formula & symmetry & case & theory & result \\
\hline
ordered In0.5Ga0.5P0.5As0.5 & No. 25 & ε_biax = -0.5% in the (100) plane & DFT-PBE & lowest optical phonon at the zone centre (negative if imaginary) 66.96 cm⁻¹ \\
Li3TaO4 & Pmn21 & - & DFT-r2SCAN & lowest optical phonon at the zone centre (negative if imaginary) 92.07 cm⁻¹; mean electronic relative permittivity 2.977; long-wavelength refractive index (mean over directions) 1.726 \\
Mg2CuO3 & No. 164 & - & MACE-MPA-0 (machine-learned potential) & lowest optical phonon at the zone centre (negative if imaginary) 43.29 cm⁻¹ \\
GaAl2Sb2As & No. 156 & - & PET-OMat-S (machine-learned potential) & lowest optical phonon at the zone centre (negative if imaginary) 44.43 cm⁻¹ \\
Sc2YAlO6 & No. 187 & - & MACE-MPA-0 (machine-learned potential) & lowest optical phonon at the zone centre (negative if imaginary) -167.2 cm⁻¹ \\
delta-tungsten monocarbide & - & - & DFT-PBEsol & lowest optical phonon at the zone centre (negative if imaginary) 595.2 cm⁻¹ \\
Mg2CuGe & F-43m & - & DFT-PBE & lowest optical phonon at the zone centre (negative if imaginary) 47.88 cm⁻¹ \\
monoclinic strontium acetylide & - & ε = -3% along [001], all other strain components zero & DFT-PBE & lowest optical phonon at the zone centre (negative if imaginary) 57.56 cm⁻¹; mean electronic relative permittivity 3.588; long-wavelength refractive index (mean over directions) 1.894 \\
TiIrCoAl & No. 47 & - & PET-OMat-S (machine-learned potential) & lowest optical phonon at the zone centre (negative if imaginary) 138.0 cm⁻¹ \\
SrPb2TeO6 & Fm-3m & - & SevenNet-l3i5 (machine-learned potential) & lowest optical phonon at the zone centre (negative if imaginary) -202.6 cm⁻¹ \\
Sc4AlGaN6 & No. 12 & (001)-plane biaxial strain: +2.4%, cell clamped out of plane & DFT-PBEsol & lowest optical phonon at the zone centre (negative if imaginary) -35.40 cm⁻¹; mean electronic relative permittivity 9.569; long-wavelength refractive index (mean over directions) 3.094 \\
wurtzite indium mononitride & No. 186 & (0001)-plane biaxial strain: -2.25%, cell clamped out of plane & GFN1-xTB (tight binding) & lowest optical phonon at the zone centre (negative if imaginary) 66.18 cm⁻¹ \\
ordered InGa0.5Al0.5O3 & No. 187 & ε_biax = -3% in the (0001) plane & DFT-PBE & lowest optical phonon at the zone centre (negative if imaginary) 83.52 cm⁻¹; mean electronic relative permittivity 4.165; long-wavelength refractive index (mean over directions) 2.041; birefringence (extraordinary less ordinary index) -0.010 \\
BaSi (barium monosilicide) & No. 63 & at 0.5 GPa & DFT-PBEsol & lowest optical phonon at the zone centre (negative if imaginary) 75.62 cm⁻¹ \\
Al2S2Se & No. 164 & - & PBE+D3(BJ) & lowest optical phonon at the zone centre (negative if imaginary) -111.3 cm⁻¹ \\
Zr5Al2C3 & No. 166 & - & PET-OMAD-S (machine-learned potential) & lowest optical phonon at the zone centre (negative if imaginary) 56.87 cm⁻¹ \\